Calculations on the band of the antisymmetric C-H stretch of CH3 bonded to C (4 modes per cell) at the reacting site before the step O-SiH2(NEt2)* + H2O → O-SiH2(OH)* + HNEt2 (earlier: SiH2(NEt2)2 binds at O-H and loses NEt2 as HNEt2) on a-InGaZnO4 (6.9 OH/nm²) (1.2 nm² supercell) with rev-vdW-DF2 (remark: such values missed their lab check in r2SCAN+rVV10; one small patch, and a learned potential made the glass) yield a harmonic freq. (intensity-weighted avg.) of 3009 1/cm.

Calculations on a free-standing Hf0.5Zr0.5O2 slab (parent phase: polar orthorhombic Pca21, orientation: (010), cation layers: 5) (polar axis: c, ordering: alternate Hf and Zr planes, adsorbates: none) with one-shot HSE06 on r2SCAN+rVV10 orbitals and geometries (remark: not checked against measurements; it may have no barrier to the lower form; only metastable) yield a surface energy γ (mean of both faces) of 1.84 J/m2 and a relative energy ΔE referenced to monoclinic P21/c bulk of 677.1 meV per cation.

Calculations on gaseous CuBr2 (name: copper dibromide) with binary-encounter-Bethe (BEB) theory on Hartree-Fock orbitals with an ωB97M-V threshold (remark: not checked against measurements) yield a total ionisation cross section σ_ion for 12 eV electrons of 0.392 Å² and a total ionisation cross section σ_ion for 15 eV electrons of 2.21 Å².

With r2SCAN meta-GGA, we obtain for a Zn atom (neighbours O at 1.94, 1.99 and 2.00 Å; H at 1.74 Å; nearest metal In at 2.85 Å; 1.74 Å from the defect) at an O vacancy holding one H (charge 0; as H on metal; the missing O was bonded to 2 In and 1 Zn; nearest metals In at 1.9 Å, Zn at 2.0 Å, In at 2.5 Å, Ga at 3.3 Å and In at 3.5 Å) in amorphous oxide with a metal composition of In:Ga:Zn = 3:1:1 (remark: not checked against measurements; a learned potential made the glass; it may ionize in a larger cell; the isotropic part lacks core polarization; this form is never the stable one in HSE06) an A_iso(⁶⁷Zn) of -7.3 MHz, a zinc-67 principal hyperfine parameter A of smallest magnitude of -2.6 MHz, an intermediate-magnitude ⁶⁷Zn A-tensor principal component of -7.5 MHz and a principal value of A(⁶⁷Zn) with the largest magnitude of -11.7 MHz.

With HSE06//r2SCAN+rVV10, we obtain for the removal of one surface atom as H2O(g) on (001)-oriented anatase-phase TiO2 with HBr adsorbed on its previously bare surface at an areal density of 7.0 nm⁻² (surface unit cell of 1.28 nm²) (remark: not checked against measurements; a rebuilt layer, which a real surface needn't reach; an upper bound; the starting surface has a lower form) an E_removal (easiest site found, any ligands from the surface) of 0.92 eV.

Calculations on an O atom (bonded to 2 In and 2 Zn; 3.35 Å from the defect) at an O vacancy (charge +2; the missing O was bonded to 3 In and 1 Zn; nearest metals In at 2.0 Å, Zn at 2.4 Å, In at 2.5 Å, In at 2.6 Å and Zn at 3.2 Å) in amorphous InZnO_x (In/Zn = 2/1) with HSE06 on r2SCAN geometries (remark: such values missed their lab check; a learned potential made the glass) yield a ¹⁷O NMR quadrupolar coupling parameter C_Q of 2.67 MHz.

With ωB97M-V//ωB97X-D3(BJ), we obtain for the gas-phase dissociation LaCp2(SiH3)⁻ → LaCp2 + SiH3⁻ (remark: not checked against measurements) a dissociation energy at 0 K of 1.93 eV.

Calculations on a Ge vacancy near the interface between SiO2 and relaxed Si0.25Ge0.75(001) (at a depth of 4.7 Å in the Si0.25Ge0.75 from interface 2, with 3 Ge + 1 Si as nearest neighbors) with TASK (remark: one site in one model; includes a wider rearrangement of the stack; not converged with the cell's size; a broken-symmetry spin state; the same calculation in HSE06 missed its lab check) yield an effective correlation energy U_eff at charge state -1 of 0.54 eV, an effective correlation energy U_eff at charge state -2 of 0.29 eV and an effective correlation energy U_eff at charge state -3 of 0.39 eV.

Calculations on the B-vacancy pair (B_Ga–V_As) in GaAs (μ_tot(q = +1) = 0 μB, μ_tot(q = 0) = 1 μB, q = 0 in a metastable atomic configuration) with DD-r2SCAN (remark: from an extrapolated curve; such barriers missed their lab check, and real ones can be far lower) yield a classical thermal barrier for hole capture from the 1D configuration-coordinate model, starting charge state 0 of 0.60 eV.

Calculations on an ordered monolayer of the thiol C18H38S (R-SH → RS* + ½ H2, R = octadecyl) on bare (110)-oriented RuAl surface with rev-vdW-DF2 (remark: this kind of calculation missed its lab check; r2SCAN+rVV10's magnetism here may be an artefact) yield a most stable coverage by energy per molecule (among 3.19, 3.99 and 5.32) of 3.99 molecules/nm².

Calculations on the ligand transfer F* + SiCl2(CH3)2 → Cl* + SiFCl(CH3)2, which hands Cl to a top Hf atom (originally bonded to 6 F) on glassy HfOF2 (surface unit cell of 1.39 nm²) with rev-vdW-DF2//r2SCAN+rVV10 (remark: not checked against measurements; one site of one small amorphous model) yield an energy of adsorption before the reaction step (negative if bound) of -0.70 eV, a reaction energy ΔE = E(separated products) − E(separated reactants) of -0.16 eV, a ΔE_rxn (separated reactants → adsorbed products, before desorption) of -0.53 eV and a desorption energy of the volatile product of 0.38 eV.

With r2SCAN+rVV10, we obtain for the reaction Se-Se + HF → Se-F + H-Se of one molecule with one Se-Se bond in As2Se3 glass (lowest among the bonds of this kind examined) (remark: this method missed its lab check on reaction energies; a learned potential made the glass; the attacked bond doesn't fully break) a product-state energy with the free molecule plus empty glass as the zero of energy (negative = more stable) of 1.03 eV.